compound	space group	functional	remark	Pugh's ductility index (B/G)	speed of sound (longitudinal) [km s⁻¹]	S-wave velocity V$_{S}$ [km s⁻¹]	Debye sound velocity v$_{D}$ [km s⁻¹]	Debye temperature (Θ$_{D}$) [K]	minimal lattice thermal conductivity (k$_{min}$) [W/(m K)]
SrPd8P2	C2/m	DFT-r2SCAN	metallic, and in good metals electrons carry most of the heat	2.98	4.67	2.25	2.53	297	0.79
Er4PdGa12	Im-3m	DFT-r2SCAN	metallic, and in good metals electrons carry most of the heat	1.49	4.43	2.63	2.91	330	0.78